{"formula": "Ga2Zn5O8", "sg": "R3m, no. 160", "xc": "r2SCAN", "theoretical Eg^dir [eV]": 1.41}
{"formula": "ScBiO4", "sg": "P2/c, no. 13", "xc": "HSE06", "theoretical Eg^dir [eV]": 2.82, "theoretical Eg^SOC [eV]": 2.83, "D_calc [g/cm³]": 7.04, "energy relative to competing phases [meV/atom]": 54}
{"formula": "W3Sr4O13", "sg": "P-1, no. 2", "xc": "HSE06", "theoretical Eg^dir [eV]": 4.16, "theoretical Eg^SOC [eV]": 4.13, "D_calc [g/cm³]": 5.89, "energy relative to competing phases [meV/atom]": 35}
{"formula": "Y6Ge2RuS14", "sg": "P3, no. 143", "xc": "r2SCANh", "theoretical Eg^dir [eV]": 2.19, "theoretical Eg^SOC [eV]": 2.11, "D_calc [g/cm³]": 4.23, "energy relative to competing phases [meV/atom]": 14}